corundum (Al₂O₃), Oᵢ-Ga_Al complex, charge +1, spin 1/2, about C1 symmetry, nucleus: Al with 6 O at 1.80 to 2.03 Å, 2.77 Å from the atom with the most spin | DFT-HSE06 (remark: the isotropic part lacks core polarization) | isotropic ²⁷Al hyperfine coupling a 1.02 MHz | axial ²⁷Al hyperfine coupling b (A∥ = a + 2b) 1.28 MHz
wurtzite AlN (P6₃mc), Zr_Al-S_N complex, charge 0, spin 1, about C3v symmetry, nucleus: Al with 4 N at 1.83 to 1.91 Å, 3.2 Å from the atom with the most spin, mean of 6 alike | r2SCAN on HSE06 geometries (remark: the isotropic part lacks core polarization) | isotropic ²⁷Al hyperfine coupling a 4.45 MHz | axial ²⁷Al hyperfine coupling b (A∥ = a + 2b) -0.54 MHz